Computed values

crystal; symmetry; case; functional; remark; result
amorphous In-Ga-Zn-O (In:Ga:Zn = 1:1:4); -; "O atom (bonded to 1 In, 1 Ga and 1 Zn; 3.60 Å from the defect) at an O vacancy (charge 0; the missing O was bonded to 1 Ga and 2 Zn; nearest metals Zn at 1.5 Å, Ga at 1.6 Å, Zn at 1.8 Å, Zn at 3.4 Å and In at 3.6 Å)"; HSE06 on r²SCAN geometries; "such values missed their lab check; a learned potential made the glass"; oxygen-17 quadrupolar coupling C_Q 5.33 MHz
pair of neutral Ni and Se atoms in vacuum; -; lowest-energy state found, with respect to the isolated atoms; scalar-relativistic Hartree-Fock; not checked against measurements; "interaction energy at a separation of 0.25 Å 9767.5 eV; interaction energy at a separation of 0.3 Å 6434.2 eV; interaction energy at a separation of 0.35 Å 4287.9 eV; interaction energy at a separation of 0.4 Å 2912.7 eV; interaction energy at a separation of 0.45 Å 2058.2 eV; interaction energy at a separation of 0.5 Å 1507.4 eV"
Al; No. 225; under (110)[1-10] shear, all other stress components relaxed; DFT (r2SCAN); past the first instability in r2SCAN; "d_min(Al–Al) at peak stress (neighbor pairs of the unstrained lattice) 2.73 Å; d_max(Al–Al) at peak stress over the neighbour pairs of the undeformed lattice 3.00 Å"
Mo monomer on W(110) with a quarter of the first-layer atoms replaced by Ag; -; -; DFT (PBEsol); "not checked against measurements; the added element's arrangement is assumed"; "Ed (hopping, easiest direction) 2.022 eV; activation energy for adatom exchange with a surface atom 1.726 eV"